Crystal  Space group  Functional  Remark  Energy measured from that of the Pm ordering with an unlike-pair fraction of 62% [meV atom⁻¹]
Al3SiCP2N  Cm  WC  doubtful: it includes the strain energy of another functional's geometry  154.2
PbCd2ZnSe4  P1  LDA  doubtful: it includes the strain energy of another functional's geometry  -32.75